Simulation summary

| compound | symmetry | case | functional | remark | γ_surf [J m⁻²] |
|---|---|---|---|---|---|
| tetragonal MnIrO₄ | I4₁md | (301) facet | DFT (r2SCAN) | may be polar | 1.74 |
| orthorhombic Y₂InSn₃ | Cmmm | (130) facet | DFT (r2SCAN) | - | 0.80 |
| monoclinic ordered AgIn₀.₅Ga₀.₅TeSe | C2 | (001) facet | r2SCAN+rVV10 | - | 0.65 |
| Pr2HgSi2 | P4/mbm | (201) surface | DFT (r2SCAN) | - | 0.95 |
| tetragonal CaZn₃Ga | I4mm | (102) facet | DFT (r2SCAN) | - | 1.02 |
| Y2ZrN | Immm | (105) surface | r2SCAN+rVV10 | - | 1.41 |
| MgCd2Se2S | Imm2 | (100) surface | r2SCAN+rVV10 | - | 0.49 |
| Cs2AgSbCl6 double perovskite | Fm-3m | (111) surface | r2SCAN+rVV10 | may be polar | 0.44 |
| tetragonal LaCuOS | P4/nmm | (100) facet | DFT (r2SCAN) | - | 0.83 |
| Ti3C2As | P63/mmc | (10-11) surface | DFT (PBEsol) | - | 2.08 |
| monoclinic Gd₂MoO₆ | C2/c | (42-1) facet | r2SCAN+rVV10 | - | 1.02 |
| monoclinic Ta₂Ni₇ | C2/m | (010) facet, no spin | DFT (r2SCAN) | - | 2.60 |
| rhombohedral Rh₂Pd₃ | R-3m | (0001) facet | DFT (r2SCAN) | - | 1.46 |
| trigonal Pd₂B | P-3m1 | (0001) facet | DFT (r2SCAN) | - | 1.18 |
| monoclinic La₆Ir₃Zn | P2₁/m | (10-1) facet | DFT (r2SCAN) | - | 0.67 |
| orthorhombic HfZrIr | Fmmm | (301) facet | DFT (r2SCAN) | - | 2.05 |
| triclinic PtSi₂₉N₄₀ | P1 | (011) facet | DFT (r2SCAN) | may be polar | 2.40 |
| Mg5Ag3 | I4/mcm | (211) surface | DFT (r2SCAN) | - | 0.94 |
| orthorhombic CdHf₂N₃ | Pnma | (102) facet | DFT (r2SCAN) | - | 0.96 |
| cubic PbSn₃Te₄ | Pm-3m | (310) facet | r2SCAN+rVV10 | - | 0.37 |
| tetragonal InSn₂Bi | I-42d | (213) facet | r2SCAN+rVV10 | - | 0.57 |
| PdSeO3 | C2/m | (001) surface | r2SCAN+rVV10 | - | 0.21 |
| orthorhombic La₆Rh₃Au | Amm2 | (011) facet | DFT (r2SCAN) | - | 0.79 |
| B35 CoSn | - | (11-20) facet | DFT (r2SCAN) | - | 1.30 |